HSE06 predicts that Y2RuNi3P4 (#115) has a density of states within about 0.4 eV of the Fermi level of 0.314 states/eV per atom. HSE06 gives a neutral V_Ge center in BaAuAl2Ge (#107) (cell size N_atoms = 25) a density of states within about 0.4 eV of the Fermi level of 0.351 states/eV per atom.